PBE run on orthorhombic Ti2AlAs (Imm2) finished: volume = 16.8 Å³ per atom
PBEsol run on L10 PdPt finished: volume = 14.7 Å³ per atom
LDA run on rhombohedral InAl3O6 (R3), Sn_Al defect (site 1 of 3), site fraction 1/12 finished: substitution energy = 6.79 eV
PBEsol run on tetragonal HfZrO4 (HZO) (I41/a), (110) surface, film thickness 7.1 Å finished: surface energy = 1.15 J/m²
r2SCAN run on Cr2I5Br, 2D slab (remark: doubtful) finished: ionization potential = 6.05 eV
PBE+D3(BJ) run on tetragonal SnCuO2 (P4mm) finished: volume = 15.1 Å³ per atom
SevenNet-l3i5+D3(BJ) (machine-learned potential) run on W3S4Se2 (P3m1), neutral Se-on-S antisite (site 4 of 4), 36-atom cell, from the pure elements finished: defect formation energy = 0.56 eV
LDA run on tetragonal HfZr3O8 (P-42m), V_Zr^× defect (site 2 of 2), 24-atom simulation cell finished: calculated widest gap near the Fermi level = 3.130 eV, calculated gap between filled and empty levels = 0.000 eV
r2SCAN run on B2 RuTi(110) surface, film thickness 4.3 Å finished: surface energy = 2.62 J/m²
r2SCAN run on monoclinic In3GaN4 (Cm) finished: volume = 14.5 Å³ per atom
r2SCAN run on cubic AgPb(110) surface (Pm-3m), film thickness 15.5 Å finished: work function = 4.07 eV
AM05 run on wurtzite CdTe (P63mc), (10-10) surface, 4.0 Å film finished: ionization potential = 5.39 eV [experiment: CdTe (F-43m): ionisation energy = 5.8 eV]